Computed values

Calculations on YPt₅Si [P4/mmm, #123] with r2SCAN meta-GGA yield a NN Pt–Si separation of 2.47 Å and a NN Y–Pt separation of 2.83 Å. With r2SCAN+rVV10, we obtain for TlScGa2Br6 [R3] a formation energy relative to the convex hull of 122 meV/atom, a cohesive energy per atom of 3.28 eV atom⁻¹, a density of 4.36 g/cm³ and an energy of formation including the spin-orbit interaction of -1.108 eV atom⁻¹.